Computed values

formula, space group, case, functional, wavenumber below which vibrational modes carry 50% of the heat current [cm-1], wavenumber below which vibrational modes carry 90% of the heat current [cm-1]
HfS2, "R-3m, #166", temperature: 300 K, r²SCAN+rVV10, 60, 124